Within r²SCAN, an In atom (bonded to 5 O; 3.92 Å from the defect) at an O vacancy (charge 0; the missing O was bonded to 2 In, 1 Ga and 1 Zn; nearest metals Zn at 1.8 Å, Ga at 1.9 Å, In at 2.6 Å, In at 2.6 Å and Ga at 3.3 Å) in reduced-density amorphous InGaZnO₄ (ρ = 4.75 g cm⁻³) (remark: not checked against measurements; a learned potential made the glass; with the core hole its sign may differ) is found to have an In 1s binding energy shift in the initial-state approximation, relative to the In mean in the pristine film of 0.21 eV and a defect-induced initial-state shift in the In 1s binding energy of the same atom of 0.05 eV.
Within r²SCAN, an In atom (neighbours O at 2.02, 2.11, 2.11 and 2.19 Å; nearest metal Ga at 3.07 Å; 2.5 Å from the defect) at an O vacancy (charge +2; the missing O was bonded to 3 In; nearest metals In at 2.3 Å, In at 2.5 Å, In at 2.6 Å, In at 2.6 Å and Ga at 3.5 Å) in non-crystalline In-Ga oxide of metal composition In:Ga = 3:1 (remark: not checked against measurements; a learned potential made the glass; without the cell's charged background, about 0.2 eV higher per unit of positive charge; with the core hole its sign may differ) is found to have an In 1s binding energy shift in the initial-state approximation, relative to the In mean in the pristine film of 0.43 eV and a defect-induced initial-state shift in the In 1s binding energy of the same atom of 0.46 eV.
An In atom (with a share of the trapped electrons; neighbours O at 2.19, 2.24, 2.27, 2.29 and 2.40 Å; nearest metal In at 2.99 Å; 2.01 Å from the defect) at an O vacancy (charge 0; the missing O was bonded to 4 In; nearest metals In at 1.8 Å, In at 2.0 Å, In at 2.8 Å, In at 2.8 Å and In at 3.7 Å) in non-crystalline In-Zn oxide of metal composition In:Zn = 5:1 was studied in r²SCAN (remark: not checked against measurements; a learned potential made the glass; the structure isn't a minimum in HSE06; it may ionize in a larger cell; includes a lasting rearrangement of the glass; with the core hole its sign may differ), where its In 1s binding energy shift in the initial-state approximation, relative to the In mean in the pristine film equals 0.10 eV and its defect-induced initial-state shift in the In 1s binding energy of the same atom equals 0.28 eV.
Within r²SCAN, an In atom (neighbours O at 2.05, 2.07, 2.07 and 2.10 Å; nearest metal Ga at 2.98 Å; 2.12 Å from the defect) at an O vacancy (charge +2; the missing O was bonded to 4 In; nearest metals In at 2.1 Å, In at 2.2 Å, In at 2.6 Å, In at 2.9 Å and In at 3.5 Å) in amorphous In-Ga-Zn oxide (In:Ga:Zn = 2:1:1) (remark: not checked against measurements; a learned potential made the glass; without the cell's charged background, about 0.2 eV higher per unit of positive charge; with the core hole its sign may differ) is found to have an In 1s binding energy shift in the initial-state approximation, relative to the In mean in the pristine film of 0.29 eV and a defect-induced initial-state shift in the In 1s binding energy of the same atom of 0.42 eV.
Within r²SCAN, an In atom (bonded to 6 O; to 5 O without the defect; 2.57 Å from the defect) at interstitial H (charge +1; as a hydroxyl; nearest metals Zn at 2.3 Å, In at 2.6 Å, In at 2.6 Å, Zn at 2.6 Å and In at 3.0 Å) in amorphous In-Ga-Zn oxide (In:Ga:Zn = 4:2:3) (remark: not checked against measurements; a learned potential made the glass; the structure isn't a minimum in HSE06; includes a lasting rearrangement of the glass; without the cell's charged background, about 0.2 eV higher per unit of positive charge; with the core hole its sign may differ) is found to have an In 1s binding energy shift in the initial-state approximation, relative to the In mean in the pristine film of -0.46 eV and a defect-induced initial-state shift in the In 1s binding energy of the same atom of -0.12 eV.
Within r²SCAN, an In atom (bonded to 6 O; 3.43 Å from the defect) at an O vacancy (charge 0; the missing O was bonded to 2 In and 1 Zn; nearest metals In at 1.7 Å, In at 1.9 Å, Zn at 2.1 Å, In at 3.4 Å and In at 3.5 Å) in amorphous In-Ga-Zn-O (In:Ga:Zn = 10:1:1) (remark: not checked against measurements; a learned potential made the glass; it may ionize in a larger cell; with the core hole its sign may differ) is found to have an In 1s binding energy shift in the initial-state approximation, relative to the In mean in the pristine film of 0.18 eV and a defect-induced initial-state shift in the In 1s binding energy of the same atom of -0.06 eV.
Within r²SCAN, an In atom (neighbours O at 2.11, 2.17, 2.25, 2.25 and 2.38 Å; H at 1.87 Å; nearest metal In at 3.23 Å; 1.8 Å from the defect) at an O vacancy holding one H (charge -1; as H on metal; the missing O was bonded to 4 In; nearest metals In at 1.8 Å, In at 2.0 Å, In at 2.6 Å, In at 2.8 Å and In at 3.4 Å) in amorphous In-Ga-Zn-O (In:Ga:Zn = 4:1:1) (remark: not checked against measurements; a learned potential made the glass; it may ionize in a larger cell; metals trap two of the electrons, and in HSE06 such forms are almost never as stable as charge +1; without the cell's charged background, about 0.2 eV higher per unit of positive charge; with the core hole its sign may differ) is found to have an In 1s binding energy shift in the initial-state approximation, relative to the In mean in the pristine film of 0.41 eV and a defect-induced initial-state shift in the In 1s binding energy of the same atom of 0.06 eV.
Within r²SCAN, an In atom (bonded to 6 O; 3.38 Å from the defect) at interstitial H (charge -1; as a hydroxyl; nearest metals Ga at 2.3 Å, In at 2.4 Å, Zn at 2.7 Å, In at 2.7 Å and Zn at 2.8 Å) in amorphous In-Ga-Zn-O (In:Ga:Zn = 2:1:2) (remark: not checked against measurements; a learned potential made the glass; it may ionize in a larger cell; metals trap two of the electrons, and in HSE06 such forms are almost never as stable as charge +1; without the cell's charged background, about 0.2 eV higher per unit of positive charge; with the core hole its sign may differ) is found to have an In 1s binding energy shift in the initial-state approximation, relative to the In mean in the pristine film of 0.20 eV and a defect-induced initial-state shift in the In 1s binding energy of the same atom of 0.04 eV.
An In atom (bonded to 4 O and 1 H; to 5 O without the defect; 1.82 Å from the defect) at an O vacancy holding one H (charge +1; as H on metal; the missing O was bonded to 3 In and 1 Zn; nearest metals Zn at 1.9 Å, In at 2.2 Å, In at 2.3 Å, In at 2.7 Å and Zn at 3.6 Å) in amorphous In-Ga-Zn-O (In:Ga:Zn = 1:1:2) was studied in r²SCAN (remark: not checked against measurements; a learned potential made the glass; includes a lasting rearrangement of the glass; without the cell's charged background, about 0.2 eV higher per unit of positive charge; with the core hole its sign may differ), where its In 1s binding energy shift in the initial-state approximation, relative to the In mean in the pristine film equals 0.46 eV and its defect-induced initial-state shift in the In 1s binding energy of the same atom equals 0.25 eV.
Within r²SCAN, an In atom (bonded to 6 O; 3.60 Å from the defect) at interstitial H (charge -1; as H on metal; nearest metals Zn at 1.6 Å, Zn at 1.9 Å, Zn at 2.8 Å, Zn at 3.0 Å and In at 3.1 Å) in amorphous In-Ga-Zn-O (In:Ga:Zn = 2:1:3) (remark: not checked against measurements; a learned potential made the glass; the structure isn't a minimum in HSE06; usually not the lowest form at this charge; without the cell's charged background, about 0.2 eV higher per unit of positive charge; with the core hole its sign may differ) is found to have an In 1s binding energy shift in the initial-state approximation, relative to the In mean in the pristine film of 0.06 eV and a defect-induced initial-state shift in the In 1s binding energy of the same atom of 0.04 eV.
An In atom (bonded to 4 O; 2.65 Å from the defect) at an O vacancy (charge 0; the missing O was bonded to 3 In; nearest metals In at 1.7 Å, In at 2.0 Å, In at 2.6 Å, In at 3.8 Å and In at 3.8 Å) in In₂O₃ (amorphous) was studied in r²SCAN (remark: not checked against measurements; a learned potential made the glass; it may ionize in a larger cell; with the core hole its sign may differ), where its In 1s binding energy shift in the initial-state approximation, relative to the In mean in the pristine film equals 0.56 eV and its defect-induced initial-state shift in the In 1s binding energy of the same atom equals 0.43 eV.
Within r²SCAN, an In atom (neighbours O at 2.11, 2.15, 2.26 and 2.28 Å; H at 1.76 Å; nearest metal Zn at 3.00 Å; 1.76 Å from the defect) at an O vacancy holding one H (charge +1; as H on metal; the missing O was bonded to 3 In and 1 Zn; nearest metals In at 2.0 Å, In at 2.3 Å, In at 2.5 Å, Zn at 2.6 Å and Zn at 2.6 Å) in non-crystalline In-Zn oxide of metal composition In:Zn = 1:1 (remark: not checked against measurements; a learned potential made the glass; without the cell's charged background, about 0.2 eV higher per unit of positive charge; with the core hole its sign may differ) is found to have an In 1s binding energy shift in the initial-state approximation, relative to the In mean in the pristine film of 0.15 eV and a defect-induced initial-state shift in the In 1s binding energy of the same atom of 0.13 eV.
An In atom (bonded to 6 O; 2.86 Å from the defect) at interstitial H (charge -1; as a hydroxyl; nearest metals Ga at 2.4 Å, In at 2.6 Å, In at 2.6 Å, In at 2.6 Å and In at 2.9 Å) in amorphous In-Ga-Zn oxide (In:Ga:Zn = 2:2:1) was studied in r²SCAN (remark: not checked against measurements; a learned potential made the glass; it may ionize in a larger cell; metals trap two of the electrons, and in HSE06 such forms are almost never as stable as charge +1; without the cell's charged background, about 0.2 eV higher per unit of positive charge; with the core hole its sign may differ), where its In 1s binding energy shift in the initial-state approximation, relative to the In mean in the pristine film equals -0.34 eV and its defect-induced initial-state shift in the In 1s binding energy of the same atom equals 0.04 eV.
An In atom (neighbours O at 2.13, 2.13, 2.18, 2.20, 2.21 and 2.64 Å; nearest metal Ga at 3.04 Å) in amorphous In-Ga oxide (In:Ga = 1:5) (defect-free, quenched sample 2) was studied in r²SCAN (remark: not checked against measurements; a learned potential made the glass), where its In 1s binding energy shift in the initial-state approximation, relative to the In mean in the pristine film equals 0.40 eV.
Within r²SCAN, an In atom (neighbours O at 2.06, 2.09, 2.12, 2.15 and 2.39 Å; nearest metal In at 3.29 Å; 2.2 Å from the defect) at an O vacancy (charge +2; the missing O was bonded to 2 In and 1 Ga; nearest metals In at 2.2 Å, In at 2.2 Å, Ga at 2.3 Å, Ga at 3.5 Å and Ga at 3.5 Å) in amorphous In-Ga oxide (In:Ga = 1:1) (remark: not checked against measurements; a learned potential made the glass; without the cell's charged background, about 0.2 eV higher per unit of positive charge; with the core hole its sign may differ) is found to have an In 1s binding energy shift in the initial-state approximation, relative to the In mean in the pristine film of 0.76 eV and a defect-induced initial-state shift in the In 1s binding energy of the same atom of 0.96 eV.
Within r²SCAN, an In atom (bonded to 6 O; 3.60 Å from the defect) at interstitial H (charge +1; as a hydroxyl; nearest metals In at 2.4 Å, In at 2.6 Å, Ga at 2.6 Å, Ga at 2.6 Å and Zn at 2.7 Å) in amorphous In-Ga-Zn oxide (In:Ga:Zn = 3:2:1) (remark: not checked against measurements; a learned potential made the glass; without the cell's charged background, about 0.2 eV higher per unit of positive charge; with the core hole its sign may differ) is found to have an In 1s binding energy shift in the initial-state approximation, relative to the In mean in the pristine film of -0.33 eV and a defect-induced initial-state shift in the In 1s binding energy of the same atom of 0.07 eV.
An In atom (bonded to 6 O; 2.67 Å from the defect) at an O vacancy (charge +2; the missing O was bonded to 1 In, 1 Ga and 2 Zn; nearest metals Zn at 1.7 Å, Zn at 2.1 Å, Ga at 2.3 Å, In at 2.7 Å and Zn at 3.1 Å) in amorphous In-Ga-Zn-O (In:Ga:Zn = 1:1:4) was studied in r²SCAN (remark: not checked against measurements; a learned potential made the glass; without the cell's charged background, about 0.2 eV higher per unit of positive charge; with the core hole its sign may differ), where its In 1s binding energy shift in the initial-state approximation, relative to the In mean in the pristine film equals -0.13 eV and its defect-induced initial-state shift in the In 1s binding energy of the same atom equals -0.12 eV.
Within r²SCAN, an In atom (bonded to 6 O; to 5 O without the defect; 2.70 Å from the defect) at interstitial H (charge -1; as a hydroxyl; nearest metals Ga at 2.4 Å, In at 2.5 Å, Ga at 2.6 Å, In at 2.6 Å and In at 2.7 Å) in amorphous In-Ga oxide (In:Ga = 2:1) (remark: not checked against measurements; a learned potential made the glass; metals trap two of the electrons, and in HSE06 such forms are almost never as stable as charge +1; without the cell's charged background, about 0.2 eV higher per unit of positive charge; with the core hole its sign may differ) is found to have an In 1s binding energy shift in the initial-state approximation, relative to the In mean in the pristine film of -0.32 eV and a defect-induced initial-state shift in the In 1s binding energy of the same atom of -0.04 eV.
An In atom (bonded to 6 O; 2.70 Å from the defect) at interstitial H (charge -1; as a hydroxyl; nearest metals In at 2.6 Å, In at 2.7 Å, In at 2.7 Å, Zn at 2.8 Å and Ga at 2.9 Å) in amorphous In-Ga-Zn oxide (In:Ga:Zn = 5:1:6) was studied in r²SCAN (remark: not checked against measurements; a learned potential made the glass; metals trap two of the electrons, and in HSE06 such forms are almost never as stable as charge +1; includes a lasting rearrangement of the glass; without the cell's charged background, about 0.2 eV higher per unit of positive charge; with the core hole its sign may differ), where its In 1s binding energy shift in the initial-state approximation, relative to the In mean in the pristine film equals -0.34 eV and its defect-induced initial-state shift in the In 1s binding energy of the same atom equals 0.28 eV.
Within r²SCAN, an In atom (bonded to 5 O; 2.88 Å from the defect) at interstitial H (charge -1; as a hydroxyl; nearest metals Ga at 2.4 Å, Ga at 2.5 Å, Zn at 2.6 Å, Zn at 2.7 Å and In at 2.8 Å) in amorphous In-Ga-Zn-O (In:Ga:Zn = 1:3:2) (remark: not checked against measurements; a learned potential made the glass; metals trap two of the electrons, and in HSE06 such forms are almost never as stable as charge +1; without the cell's charged background, about 0.2 eV higher per unit of positive charge; with the core hole its sign may differ) is found to have an In 1s binding energy shift in the initial-state approximation, relative to the In mean in the pristine film of -0.10 eV and a defect-induced initial-state shift in the In 1s binding energy of the same atom of 0.39 eV.
An In atom (bonded to 6 O; 3.68 Å from the defect) at interstitial H (charge +1; as a hydroxyl; nearest metals Zn at 2.4 Å, In at 2.6 Å, Ga at 2.6 Å, In at 2.8 Å and In at 3.1 Å) in amorphous In-Ga-Zn-O (In:Ga:Zn = 5:1:3) was studied in r²SCAN (remark: not checked against measurements; a learned potential made the glass; without the cell's charged background, about 0.2 eV higher per unit of positive charge; with the core hole its sign may differ), where its In 1s binding energy shift in the initial-state approximation, relative to the In mean in the pristine film equals -0.13 eV and its defect-induced initial-state shift in the In 1s binding energy of the same atom equals -0.06 eV.
Within r²SCAN, an In atom (bonded to 6 O; 3.08 Å from the defect) at interstitial H (charge -1; as H on metal; nearest metals Zn at 1.6 Å, In at 2.3 Å, In at 2.5 Å, Zn at 2.8 Å and In at 3.1 Å) in non-crystalline In-Zn oxide of metal composition In:Zn = 1:2 (remark: not checked against measurements; a learned potential made the glass; the structure isn't a minimum in HSE06; usually not the lowest form at this charge; includes a lasting rearrangement of the glass; without the cell's charged background, about 0.2 eV higher per unit of positive charge; with the core hole its sign may differ) is found to have an In 1s binding energy shift in the initial-state approximation, relative to the In mean in the pristine film of -0.28 eV and a defect-induced initial-state shift in the In 1s binding energy of the same atom of -0.28 eV.